crystal & symmetry & functional & result \\
\hline
M'-YTaO4 & P2/c, no. 13 & HSE06 hybrid DFT & κL along a at 300 K (HSE06, BTE) 6.33 W/(m·K); HSE06 phonon thermal conductivity in the b direction at 300 K from Boltzmann transport theory 3.88 W/(m·K); c-axis lattice thermal conductivity at 300 K from the Boltzmann transport equation with HSE06 6.93 W/(m·K); phonon mean free path at 50% cumulative lattice thermal conductivity at 300 K (BTE, HSE06) 16.8 nm; Tr(κL)/3 of the isotope-pure crystal at 300 K from the phonon Boltzmann equation with HSE06 5.73 W/(m·K); proportion of heat-carrying phonon scattering due to 4-phonon interactions at 300 K (Peierls-Boltzmann equation, HSE06 hybrid functional) 5.0 % \\
BaPd2InSn & P4/nmm, no. 129 & r2SCAN meta-GGA & magnetic moment per atom 0.0 μ_B/atom \\